## MgPb3S3Se [R3m, rhombohedral]
PET-MAD-S 1.6 (machine-learned potential) results
bulk elastic modulus: 58 GPa

## CoFe6Ni7 [P4/mmm, tetragonal], at 1.5 GPa
r2SCAN results
DOS near EF (about ±0.4 eV): 0.662 states/eV per atom
spin polarisation of the electronic states near the Fermi level: -59.86 %
largest atomic spin magnetic moment: 2.929 Bohr magnetons